| crystal | space group | system | method | remark | result |
|---|---|---|---|---|---|
| GeSb2Te4 | R3m | sheet, 1 layer | DFT (LDA) | - | calculated E_g 0.38 eV |
| rhombohedral Sb2Te3 | R-3m, #166 | neutral v_Sb center, 35-atom cell, Sb-rich | DFT (LDA) | doubtful: it includes the strain energy of another functional's geometry | formation energy 1.83 eV |
| tetragonal MgGaN | P4/nmm, #129 | - | PET-OMat-S (machine-learned potential) | - | formation enthalpy -0.47 eV per atom |
| monoclinic CdZnW2O8 | P2, #3 | neutral v_O center (site 1 of 4), 24-atom cell, from the pure elements | DFT (LDA) | doubtful: it includes the strain energy of another functional's geometry | formation energy 4.87 eV |
| TiSi2 | - | (001) film, about 8 Å thick, with Hf for the outermost Ti | DFT-r2SCAN | - | calculated E_g 0.00 eV |
| WAl5 | P6322 | neutral Al vacancy (site 1 of 3), 36-atom cell, Al-rich | DFT (LDA) | doubtful: it includes the strain energy of another functional's geometry | formation energy 1.95 eV |
| monoclinic GeSi3O8 | C2/m, #12 | N_O center (site 2 of 3), 6.25% N | DFT-PBE | - | net μ_spin per cell 1 μ_B; maximum local spin moment 0.568 μ_B |
| orthorhombic HfTiSi4(0 1 0) surface | Amm2, #38 | 5.4 Å film | DFT-PBEsol | - | workfunction 4.55 eV |
| Sc3AlIn2N6 | C2/m | - | DFT (LDA) | doubtful | average electron effective mass 0.28 m_0 |
| rhombohedral Be3CdS3Se(11-20) surface | R3m, #160 | 7.2 Å film | DFT-PBEsol | - | γ_surf 0.27 J/m^2 |
| cubic ZnCdIn4S8 | F-43m, #216 | - | DFT-r2SCAN | - | formation enthalpy -0.81 eV per atom |
| trigonal Ti3SnS8 | P-3m1, #164 | - | PBE+D3(BJ) | - | calculated E_g 0.00 eV |